DFT results

## hydrogenated amorphous silicon carbonitride (a-SiCN:H, 21 at.% H, Si$_{46}$N$_{32}$C$_{26}$H$_{28}$ cell), reaction Si-H + NH3 → Si-NH2 + H2 of one molecule with one Si-H bond, scission of one typical 1.47 Å bond, first shell of attacked Si: 1 H + 2 N + 1 C, of departing H: 1 Si
PBE0-D3(BJ) on r2SCAN+rVV10 geometries results
remark: not checked against measurements; the glass is a bond-switching model; this glass's gap and easiest reactions may be those of defects
energy of the molecule beside the bond before it reacts (relative to the free gas and the empty glass): 0.19 eV

## amorphous Si$_{36}$O$_{75}$H$_{6}$ cell representing SiO$_{2}$ with one OH per six silicon atoms, reaction Si-O + H2 → Si-H + H-O of one molecule with one Si-O bond, one scissile bond of 1.63 Å selected for a low-lying transition state, with 4 O around the target Si and 2 Si around the leaving O, whose other bond is at 138° to it
rev-vdW-DF2 on r2SCAN+rVV10 geometries results
remark: not checked against measurements; the glass is a bond-switching model
energy of the molecule beside the bond before it reacts (relative to the free gas and the empty glass): -0.12 eV

## amorphous LaAlO3, reaction La-O + H2O → La-OH + H-O of one molecule with one La-O bond, at one 2.48 Å bond picked as typical, with the attacked La bonded to 8 O, and the leaving O to 4 La at angles of 94°, 98° and 147° to the bond
r2SCAN+rVV10 results
remark: not checked against measurements; a learned potential made the glass; other bonds change too; the search is unsure in glasses with a metal
energy of the molecule beside the bond before it reacts (relative to the free gas and the empty glass): -0.26 eV

## amorphous porous organosilicate (SiCOH) with a 2:3 molar ratio of methyl groups to silicon (Si$_{27}$C$_{18}$O$_{45}$H$_{54}$ structural model), reaction Si-O + NH3 → Si-NH2 + H-O of one molecule with one Si-O bond, single typical site: bond length 1.62 Å, Si under attack with 3 O and 1 C neighbors, departing O with 2 Si neighbors and a bond angle of 141°
PBE0-D3(BJ) on r2SCAN+rVV10 geometries results
remark: not checked against measurements; the glass is a bond-switching model
energy of the molecule beside the bond before it reacts (relative to the free gas and the empty glass): -0.29 eV

## organosilicate glass (SiCOH) with 25% of the bridging O atoms replaced by CH$_{2}$ (Si$_{32}$C$_{16}$O$_{48}$H$_{32}$ supercell), reaction Si-O + HCl → Si-Cl + H-O of one molecule with one Si-O bond, representative scissile bond of 1.62 Å, attacked Si center 4-fold coordinated by O, departing O 2-fold by Si with a bond angle of 144°
r2SCAN on r2SCAN+rVV10 geometries results
remark: not checked against measurements; the glass is a bond-switching model
energy of the molecule beside the bond before it reacts (relative to the free gas and the empty glass): -0.10 eV

## hydrogenated amorphous silicon carbonitride (SiCN:H) with 39% H (modelled as Si36N22C28H54), reaction Si-CH3 + H2 → Si-H + CH4 of one molecule with one Si-CH3 bond, at one 1.85 Å bond picked for a low product, with the attacked Si bonded to 2 N and 2 C, and the leaving C to 3 H and 1 Si at angles of 108°, 110° and 114° to the bond
rev-vdW-DF2 on r2SCAN+rVV10 geometries results
remark: not checked against measurements; the glass is a bond-switching model
energy of the molecule beside the bond before it reacts (relative to the free gas and the empty glass): -0.04 eV

## amorphous-phase HfO$_{2}$, reaction Hf-O + NH3 → Hf-NH2 + H-O of one molecule with one Hf-O bond, attack at the Hf of one HfO6 unit, 2.04 Å bond taken as typical, leaving O shared by 3 Hf at 103° and 140° to this bond
r2SCAN+rVV10 results
remark: not checked against measurements; a learned potential made the glass; other bonds change too; the search is unsure in glasses with a metal; counted from a lower form of the glass
energy of the molecule beside the bond before it reacts (relative to the free gas and the empty glass): 0.25 eV

## Si$_{52}$N$_{56}$H$_{16}$ model of Si-rich a-SiN:H with 13% hydrogen content, reaction Si-N + NH3 → Si-NH2 + H-N of one molecule with one Si-N bond, at one 1.78 Å bond picked as typical, with the attacked Si bonded to 3 N and 1 Si, and the leaving N to 3 Si at angles of 116° and 122° to the bond
PBE0-D3(BJ) on r2SCAN+rVV10 geometries results
remark: not checked against measurements; the glass is a bond-switching model
energy of the molecule beside the bond before it reacts (relative to the free gas and the empty glass): -0.64 eV

## amorphous Al2O3, reaction Al-O + H2 → Al-H + H-O of one molecule with one Al-O bond, at one 1.79 Å bond picked as typical, with the attacked Al bonded to 5 O, and the leaving O to 3 Al at angles of 121° and 129° to the bond
r2SCAN on r2SCAN+rVV10 geometries results
remark: not checked against measurements; a learned potential made the glass; the search is unsure in glasses with a metal
energy of the molecule beside the bond before it reacts (relative to the free gas and the empty glass): 1.12 eV

## borosilicate glass with an atomic ratio B:Si = 4:15 (modeled as Si$_{30}$B$_{8}$O$_{72}$), reaction B-O + H2O → B-OH + H-O of one molecule with one B-O bond, for one 1.36 Å bond taken as typical, with O (linking 1 B and 1 Si at 150°) displaced from the attacked B (3-fold coordinated by O)
r2SCAN+rVV10 results
remark: not checked against measurements; the glass is a bond-switching model
energy of the molecule beside the bond before it reacts (relative to the free gas and the empty glass): -0.56 eV

## amorphous-phase HfSiO$_{4}$, reaction Si-O + H2O → Si-OH + H-O of one molecule with one Si-O bond, attack at Si with 4 O nearest neighbors, breaking a typical 1.61 Å bond to O, which has 1 Si and 2 Hf neighbors and bond angles of 96° and 159° with that bond
PBE0-D3(BJ) on r2SCAN+rVV10 geometries results
remark: not checked against measurements; a learned potential made the glass; other bonds change too; the search is unsure in glasses with a metal
energy of the molecule beside the bond before it reacts (relative to the free gas and the empty glass): 0.21 eV

## amorphous-phase InGaZnO$_{4}$, reaction Ga-O + H2 → Ga-H + H-O of one molecule with one Ga-O bond, one representative bond, r = 2.01 Å, attacked atom Ga (neighbors O ×5), leaving atom O (neighbors Ga ×2, Zn ×2, angles to the bond 89°/106°/126°)
rev-vdW-DF2 on r2SCAN+rVV10 geometries results
remark: not checked against measurements; a learned potential made the glass; other bonds change too; the search is unsure in glasses with a metal
energy of the molecule beside the bond before it reacts (relative to the free gas and the empty glass): 1.86 eV